DFT results

- InCl3 (indium(III) chloride), 2D sheet: DFT-PBEsol lowest ω_opt(Γ) (< 0 if imaginary) 66.29 cm⁻¹
- wurtzite cadmium selenide (P6_3mc), +1% [0001] uniaxial strain: PET-OMat-S+D3(BJ) (machine-learned potential) lowest ω_opt(Γ) (< 0 if imaginary) 33.43 cm⁻¹
- Mg2Cd2CaZnSe6 (Cm): MACE-MPA-0+D3(BJ) (machine-learned potential) lowest ω_opt(Γ) (< 0 if imaginary) 23.43 cm⁻¹
- GaAuSSe, 2D sheet: DFT-PBE lowest ω_opt(Γ) (< 0 if imaginary) 28.99 cm⁻¹
- CaAg2GeO4 (I-42m): DFT-PBEsol lowest ω_opt(Γ) (< 0 if imaginary) 29.02 cm⁻¹
- Ni5Co4Fe2Mn (Pmm2): MACE-MPA-0 (machine-learned potential) lowest ω_opt(Γ) (< 0 if imaginary) 107.0 cm⁻¹
- wurtzite aluminum arsenide, at the lattice parameters of GaAs: DFT-PBEsol lowest ω_opt(Γ) (< 0 if imaginary) 66.03 cm⁻¹
- hcp yttrium (P6_3/mmc), -1.5% [11-20] uniaxial strain: DFT (r2SCAN) lowest ω_opt(Γ) (< 0 if imaginary) 84.16 cm⁻¹
- chalcopyrite-type zinc tin antimonide, 4 GPa: optB88-vdW lowest ω_opt(Γ) (< 0 if imaginary) 26.40 cm⁻¹
- GaSe (gallium selenide), 2D sheet, -0.5% uniaxial strain along the shortest lattice vector: DFT-PBE lowest ω_opt(Γ) (< 0 if imaginary) 54.52 cm⁻¹
- Cd2Rh (P4/mmm), biaxially strained by +0.8% in the (001) plane: DFT-PBEsol lowest ω_opt(Γ) (< 0 if imaginary) 80.64 cm⁻¹
- Hg4CdTe5 (I-4m2): DFT-PBE lowest ω_opt(Γ) (< 0 if imaginary) 19.38 cm⁻¹
- hexagonal diamond silicon (P6_3/mmc), biaxially strained by -1% in the (10-10) plane: spline MEAM (force field) lowest ω_opt(Γ) (< 0 if imaginary) 139.5 cm⁻¹
- Si2N2O (Cmc21), +2.4% uniaxial strain along [010], other dimensions held: DFT-PBE lowest ω_opt(Γ) (< 0 if imaginary) 169.8 cm⁻¹, mean electronic dielectric constant ε∞ 3.364, long-wavelength index of refraction (isotropic average) 1.834 [measured: unstrained Si2N2O (sinoite, Cmc21): refractive index = 1.74 (at 589 nm, least principal value)]
- Ba2PbSnO6 (C2/m): MACE-MPA-0 (machine-learned potential) lowest ω_opt(Γ) (< 0 if imaginary) 41.86 cm⁻¹
- YCsF4 (R-3m): PET-MAD-S 1.6+D3(BJ) (machine-learned potential) lowest ω_opt(Γ) (< 0 if imaginary) 63.23 cm⁻¹
- Zn2STe (P3m1), (11-20) in-plane biaxial strain of -2.25%, no out-of-plane cell relaxation: DFT-PBEsol lowest ω_opt(Γ) (< 0 if imaginary) 42.31 cm⁻¹
- Sn2NiPdAg4 (Pm): SevenNet-0 (machine-learned potential) lowest ω_opt(Γ) (< 0 if imaginary) 51.01 cm⁻¹
- MoWO6 (Amm2), 6 GPa: DFT-PBE (remark: doubtful) lowest ω_opt(Γ) (< 0 if imaginary) 46.51 cm⁻¹
- LaAgO2 (R-3m): DFT-PBEsol lowest ω_opt(Γ) (< 0 if imaginary) 33.62 cm⁻¹
- Al2AsSb (P-4m2): DFT-PBEsol lowest ω_opt(Γ) (< 0 if imaginary) 74.45 cm⁻¹
- Ni4PtCo5 (P3m1): EAM (force field) lowest ω_opt(Γ) (< 0 if imaginary) 35.08 cm⁻¹
- CuCoFeCr (F-43m): PET-OMat-S (machine-learned potential) lowest ω_opt(Γ) (< 0 if imaginary) 156.5 cm⁻¹
- HgCdSSe (R3m), 4 GPa: DFT-PBEsol lowest ω_opt(Γ) (< 0 if imaginary) 15.54 cm⁻¹